| compound | space group | functional | average volume per atom [Å³/atom] |
|---|---|---|---|
| Na2SrSnSe4 | I-42m | DFT (PBEsol) | 28.3 |